| crystal | space group | case | theory | remark | result |
|---|---|---|---|---|---|
| monoclinic IrCo | C2/m, no. 12 | - | GGA-PBEsol | - | atomic volume 12.2 Å³/atom |
| trigonal ordered In0.5Ga0.5P0.5Sb0.5 | P3m1, no. 156 | (11-20)-oriented surface, 8.4 Å thick | GGA-PBEsol | - | surface formation energy 0.50 J m⁻² |
| orthorhombic ordered In0.2Ga0.2Al0.6As | Imm2, no. 44 | (100)-oriented surface, 4.1 Å thick | PBEsol+D3(BJ) | - | electron affinity χ 3.62 eV |
| trigonal Au5CuSn6 | P-3m1, no. 164 | (10-10)-oriented surface, 3.7 Å thick | r²SCAN | - | work function φ 4.47 eV |
| orthorhombic ordered ZnS0.5Se0.5 | Pmc21, no. 26 | (010)-oriented surface, 13.7 Å thick | GGA-PBEsol | - | ionization potential 5.76 eV |
| trigonal ordered MoSe0.5Te1.5 | P3m1, no. 156 | neutral vacant Te site (site 2 of 3), 24-site supercell | rVV10 | doubtful | net magnetic moment of the simulation cell (spin only) 0.125 Bohr magnetons; largest local spin magnetic moment μ_spin 0.039 Bohr magnetons |
| monoclinic BiSb5Te9 | Cm, no. 8 | - | r²SCAN | - | calculated smallest valence-to-conduction band gap at the same k-point 0.359 eV |
| cubic FeCo2Si | Fm-3m, no. 225 | (110)-oriented surface, 5.9 Å thick | GGA-PBE | - | electronic density of states near the Fermi level (within about 0.2 eV) 0.760 states/eV per atom; spin polarization near the Fermi level -23.87 %; largest local spin magnetic moment μ_spin 2.887 Bohr magnetons |
| monoclinic TiTaNbAl9 | Cm, no. 8 | - | PET-OMAD-S (machine-learned potential) | - | transverse acoustic velocity vT in polycrystalline form 4.167 km s⁻¹; Debye temperature derived from elastic moduli 547.7 K |
| ZnWO4 | P2/c | (010) surface, 5.8 Å film | GGA-PBEsol | - | electron affinity χ 4.12 eV |
| tetragonal ordered Sn0.5Ge0.25Si0.25 | P-4m2, no. 115 | Sb at the Ge position, 25% Sb doping | r²SCAN | - | unit cell dimension a 4.337 Å; length of lattice vector c 6.163 Å; avg. dopant–NN distance (4 neighbors) 2.850 Å; ΔV/V (per-atom volumes) 3.768 % |
| rhombohedral ordered In0.5Ga0.5AlO3 | R3, no. 146 | - | HSE06@PBE | - | calculated band gap 4.59 eV |
| Cs2PbSnI5Cl | Pmmm | - | GGA-PBEsol | - | reciprocal of the direction-averaged inverse hole effective mass 0.108 mₑ |
| orthorhombic CaH2 | - | (100)-oriented surface, 5.9 Å thick | HSE06@PBE | - | ionization potential 6.10 eV |
| tetragonal Hf3Ge2 | P4/mbm, no. 127 | (100)-oriented surface, 10.6 Å thick | PET-OMat-S (machine-learned potential) | - | surface formation energy 2.07 J m⁻² |
| trigonal Ti2C | R-3m, no. 166 | (11-20)-oriented surface, 7.7 Å thick | GGA-PBE | - | surface formation energy 2.89 J m⁻² |